At the r²SCAN level, a Co atom occupying a Pd lattice site in tetragonal HfPdCu in P4/nmm (1 in 8) shows a substitutional energy of 1.36 eV.